## CdZnTe2 (110) covered by LaIr5
DFT (r2SCAN) results
specific interfacial energy: -0.07 J/m2

## diamond (111) covered by Pt2Si
DFT (r2SCAN) results
specific interfacial energy: 2.99 J/m2

## AlGaN2 (0001) covered by Y3Ge5
DFT (r2SCAN) results
specific interfacial energy: 0.82 J/m2

## AlGaSb2 (001) covered by Nb6C5
DFT (r2SCAN) results
specific interfacial energy: 1.33 J/m2

## 6H-SiC (0001) covered by TiRu
DFT (r2SCAN) results
specific interfacial energy: 2.19 J/m2

## LaRu2 on SiGe(001)
DFT (r2SCAN) results
specific interfacial energy: -0.87 J/m2

## Si (001) covered by V3Si, with interfacial In
DFT (r2SCAN) results
specific interfacial energy: 1.21 J/m2

## GaN (000-1) covered by Hf2Si
DFT (r2SCAN) results
specific interfacial energy: -2.17 J/m2

## ZnO (10-10) covered by BePd
DFT (r2SCAN) results
specific interfacial energy: -1.06 J/m2

## β-Ga2O3 (001) covered by InBi
DFT (r2SCAN) results
specific interfacial energy: 1.06 J/m2

## CdSe (0001) covered by TiPt3
DFT (r2SCAN) results
specific interfacial energy: 1.06 J/m2

## Si (111) covered by YGa
DFT (r2SCAN) results
specific interfacial energy: 0.46 J/m2

## β-Ga2O3 (001) covered by Ta2C
DFT (r2SCAN) results
specific interfacial energy: 0.07 J/m2

## β-Ga2O3 (-201) covered by Pd2Si
DFT (r2SCAN) results
specific interfacial energy: 1.53 J/m2

## Si (110) covered by NiB
DFT (r2SCAN) results
specific interfacial energy: 0.39 J/m2

## PtTe on ZnO(000-1)
DFT (r2SCAN) results
specific interfacial energy: 1.10 J/m2

## β-Ga2O3 (010) covered by NiSi
DFT (r2SCAN) results
specific interfacial energy: 0.31 J/m2

## Si (110) covered by NiSi2, with interfacial Li
DFT (r2SCAN) results
specific interfacial energy: 0.53 J/m2

## Si (001) covered by Ni2Si, with interfacial Au
DFT (r2SCAN) results
specific interfacial energy: 1.23 J/m2

## YGe on 4H-SiC(000-1)
DFT (r2SCAN) results
specific interfacial energy: 1.64 J/m2

## ZnO (000-1) covered by Ga
DFT (r2SCAN) results
specific interfacial energy: 0.53 J/m2

## Ge (001) covered by Ca2In
DFT (r2SCAN) results
specific interfacial energy: -0.50 J/m2

## AuCu on Cd2SeTe(110)
DFT (r2SCAN) results
specific interfacial energy: 0.76 J/m2

## BAs (001) covered by TiGe2
DFT (r2SCAN) results
specific interfacial energy: 1.03 J/m2